With transition-state theory on rev-vdW-DF2//r²SCAN+rVV10, we obtain for the reaction [C4H9S]* + Si2Cl6 → Cl* + [C4H9S]Si(SiCl3)Cl2 at a full inhibitor layer of butanethiol (bound by BuSH → C4H9S* + ½ H2; 6.1 per nm²) on bare Cu(111) slab (1.48 nm² surface unit cell, gas-phase pressure of 10 Pa) (remark: not checked against measurements; a surface atom is drawn up, over an unknown barrier; an inhibitor lifts off the surface, over an unknown barrier; from a constrained structure, not a true saddle; the final products' energy is unknown; with estimated vibrations) a log10 of the net rate per site in s⁻¹, ignoring competing reactions (250 °C) of -26.0, a log10 of the net rate per site in s⁻¹, ignoring competing reactions (400 °C) of -20.2 and a log10 of the net rate per site in s⁻¹, ignoring competing reactions (550 °C) of -16.5. Calculations on Ge on Si's site next to P on Si's site in β-Si3N4 [P63/m] (charge +1, C1 symmetry, atom: the defect's P, with 4 N as neighbours) with HSE06 at r²SCAN's lattice yield a single-atom (Einstein) wavenumber (stiffest axis, with all other atoms held) of 659 cm-1. With DFT-PBEsol, we obtain for the band of the bend of CH bonded to three Si (2 modes per cell) at the reacting site after the step SiH4(g) → SiH3* + H* (at an atom of a step's edge and the lower terrace's nearest (bare Si and bare C); with very narrow terraces) on otherwise H-covered 4H-SiC(000-1) with bilayer steps (in-plane cell area of 2.6 nm²) (remark: the product may have lower forms) a harmonic wavenumber (intensity-weighted mean) of 920 cm-1. With DFT (r2SCAN), we obtain for layered hexagonal (held flat) AlN with Zn on 8.33% of the cation sites and O on 8.33% of the anion sites (stress-free, one quasi-random Al44Zn4N44O4 cell) (remark: not checked against measurements) an energy relative to the wurtzite phase of 234.4 meV per formula unit. With PBEsol ΔSCF on r²SCAN geometries, we obtain for a Ti(Ga) center in wurtzite GaN (charge +1, atom: Ga with 4 N at 1.94 to 1.99 Å, 3.2 Å from the defect) (remark: such values missed their lab check, which had only other elements) a core-level Ga 2p binding-energy shift (relative to the perfect crystal) of 0.46 eV. With rev-vdW-DF2, we obtain for gaseous ZrF4 in the saturated vapor over solid ZrF4 (framework structure, space group P42/m, 8 formula units per primitive cell) (remark: this method missed its lab check on differences between like compounds; melting and decomposition are ignored; this functional's sublimation energies depend on the pseudopotentials) a mole fraction (at the temperature where the vapor pressure is 1 Torr) of 1. Calculations on interstitial C at the asymmetric 52.2° grain boundary (3 -4 0)/(2 -11 10) (Σ75) in bcc W (site ranked 3 of 135 from the most stable by a learned potential, 0.66 solute atoms per nm²) with DFT-PBEsol (remark: not checked against measurements) yield a segregation energy from its most stable site in bulk W (negative if bound) of -2.55 eV. Calculations on the aqueous-phase conversion of [Si(C2O4)(OH)4]²⁻ to [Si(C2O4)2(OH)2]²⁻ with uptake of one C2H2O4 and release of 2 H2O (ligand, in any protonation state: oxalate) with ωB97M-V/SMD//B3LYP-D4 with 12 explicit outer waters (remark: not checked against measurements, and ωB97M-V/SMD's mean absolute error on binding constants is 1.8 log units) yield a log10 of the equilibrium constant at 25 °C of 12.0 and a standard Gibbs energy of reaction at 25 °C of -68.5 kJ/mol.